Simulation summary

[PBEsol] Li₃Ga₂ (R3̄m), neutral v_Ga center, in the gallium-rich limit, using a cell of 35 atoms: formation enthalpy = 1.4 eV